Computed values

| Compound | Case | Functional | Remark | Energy of molecular adsorption, with negative values meaning bound [eV] |
|---|---|---|---|---|
| amorphous Ta2O5 with 4.7 OH per 100 Å² of surface | bis(ethylcyclopentadienyl)ruthenium adsorbed on a full inhibitor layer of acetic acid (bound by AcOH + OH* → C2H3O2* + H2O; 3.9 per nm²), less one molecule per cell,, 1.27 nm² supercell | HSE06-D3(BJ)//r2SCAN+rVV10 | not checked against measurements; includes a rearrangement of the surface; one patch of a glass that a learned potential made; the slab has a lower form | -1.61 |
| bare W(110) | acetylacetone (enol) adsorbed, 1.13 nm² cell | optB88-vdW//r2SCAN+rVV10 | not checked against measurements | -2.42 |
| amorphous HfO2 with 6.7 OH per nm² | WF6 adsorbed, 1.19 nm² cell | ωB97M-V//r2SCAN+rVV10 | not checked against measurements; includes a rearrangement of the surface; one patch of a glass that a learned potential made | -2.49 |
| amorphous TiO2 with 4.1 OH per 100 Å² of surface | H2 adsorbed on a full inhibitor layer of trimethoxy(propyl)silane (bound by Si(nPr)(OMe)3 + H* → SiC5H13O2* + CH4O; 2.0 per nm²), 1.46 nm² supercell | HSE06-D3(BJ)//r2SCAN+rVV10 | r2SCAN+rVV10 missed its lab check on layers' densities and losses; one patch of a glass that a learned potential made | -0.11 |